Calculated properties

Q: What does r2SCAN+rVV10 give for a Ru atom (bonded to 4 O) of intact adsorbed RuO4 on aminated monoclinic HfO2(001) (bridging NH2: 3.8 nm⁻², bridging OH: 3.8 nm⁻²) (areal coverage of 0.95 per square nanometer) (remark: the surface is metastable, as it has a lower form)?
A: The minimum Ru–O bond length is 1.68 Å, the d_max(Ru–O) is 1.71 Å and the z coordinate relative to the highest non-hydrogen atom of the slab without adsorbate is 2.2 Å.